triclinic ZnSbP (P1, No. 1) by PBEsol => highest zone-center phonon frequency of the computed cell 409.2 cm^-1
Rb2VF4 (I4/mmm), +1% biaxial strain in the (001) plane by PBEsol => highest zone-center phonon frequency of the computed cell 472.0 cm^-1, max. atomic spin moment m_s 2.324 μB, strain-induced change in total energy 1.208 meV atom⁻¹, avg. in-plane stress (+ = tension) 1.129 GPa
orthorhombic Cd₄STe₃ (Pmn2₁, No. 31) by HSE06 => highest zone-center phonon frequency of the computed cell 255.6 cm^-1
tetragonal TaMnRh₂ (P4/mmm, No. 123) by PET-OMat-S (machine-learned potential) => highest zone-center phonon frequency of the computed cell 258.6 cm^-1
tetragonal germanium(II) selenide (P4/nmm, No. 129), same cell size and shape as GeS by optB88-vdW => highest zone-center phonon frequency of the computed cell 109.0 cm^-1
tetragonal NbPd₂Pt (I4/mmm, No. 139) by PET-MAD-S 1.6 (machine-learned potential) => highest zone-center phonon frequency of the computed cell 211.6 cm^-1, mixing energy relative to NbPd₃ and NbPt₃ in the I4/mmm structure -6.223 meV atom⁻¹
triclinic AuPSeS (P1, No. 1) by r2SCAN+D3(BJ) => highest zone-center phonon frequency of the computed cell 568.9 cm^-1, mixing energy relative to AuPS₂ and AuPSe₂ in the Pm structure 1.095 meV atom⁻¹
monoclinic Rh₄Ni (C2/m, No. 12) by PET-OMat-S (machine-learned potential) => highest zone-center phonon frequency of the computed cell 253.4 cm^-1
tetragonal zinc tungsten oxide (I4₁/a, No. 88) by PBEsol => highest zone-center phonon frequency of the computed cell 872.1 cm^-1
rhombohedral Cd₂Pd₃Si (R3̄m, No. 166) by PET-MAD-S 1.6 (machine-learned potential) => highest zone-center phonon frequency of the computed cell 402.1 cm^-1
monoclinic Sc₂Ti₂O₇ (C2/m, No. 12) by r2SCAN => highest zone-center phonon frequency of the computed cell 886.1 cm^-1
cubic FrBaF₃ (Pm3̄m, No. 221) by PBEsol => highest zone-center phonon frequency of the computed cell 422.4 cm^-1